Calculated properties

Task: estimate the DFT-LDA result for tetragonal TaPd2Ni (P4/mmm, no. 123) (ε_biax = -1.2% in the (001) plane).
Answer: magnetic moment 0.0 μB/atom

Q: What does ωB97X give for tetragonal Al2CTe (I-42d, no. 122)?
A: The calculated band gap is 5.7 eV.